Computed values

At the LDA level, ordered Mg$_{0.2}$Zn$_{0.8}$Te$_{0.4}$Se$_{0.6}$ [#1] (remark: doubtful: it includes the strain energy of another functional's geometry) shows an energy of mixing from MgZn4Se5 and MgZn4Te5 in the I-4 structure of 18.79 meV/atom. At the HSE level, InGa3P2Sb2 [P3m1] (+3% biaxial strain in the (0001) plane) shows a calculated band gap of 0.00 eV. At the BEEF-vdW level, ordered Zn$_{0.5}$Cd$_{0.5}$Se [#123] shows a volume of 22.4 Å³/atom. At the HSE level, Rb$_2$NaIrCl$_6$ [#87] shows a formation energy of -1.52 eV/atom. At the SevenNet-0 (machine-learned potential) level, CdLaSn [#194] shows a formation energy of -0.62 eV/atom. At the GGA-PBEsol level, Cu2ScInS3Te [P1] shows a volume of 21.6 Å³/atom. At the GGA-PBEsol level, ilmenite NaNbO$_3$ (remark: without LO-TO splitting) shows a highest zone-center phonon frequency of 778 cm-1. Experimentally, LiNbO3 (R3c) has a smallest direct gap of 3.9 eV (single crystal, 298 K, direct transition). According to r²SCAN, ilmenite-type LiNbO$_3$ has a calculated smallest direct gap of 4.428 eV. At the LDA level, ordered Zr$_{1.75}$Ti$_{0.25}$N [#44] (remark: doubtful: it includes the strain energy of another functional's geometry) shows a formation energy of -1.52 eV/atom. At the GGA-PBEsol level, WTiN [#12] shows a formation energy of -0.83 eV/atom. According to WC, L12 Ni$_3$In (-1.2% uniaxial strain along [001]) has a density of states within about 0.2 eV of the Fermi level of 1.029 states/eV per atom, a mean Fermi velocity of 2.314 10⁵ m/s, a spin polarisation near the Fermi level of -47.01 % and a largest spin moment on one atom of 0.261 μB. According to PET-OMat-S (machine-learned potential), Ni$_6$Zn$_2$C [#225] has a longitudinal speed of sound in a polycrystal of 5.773 km/s, a transverse speed of sound in a polycrystal of 3.015 km/s and an elastic Debye temperature of 454.3 K.